Calculated properties

Within rev-vdW-DF2, CCHCHCHC_ads on iridium (211) is found to have a nearest-neighbour C_ads–Ir_surf distance of 2.04 Å, a longest C-C bond length in the adsorbate of 1.47 Å and a longest C–H bond in the adsorbed species of 1.10 Å.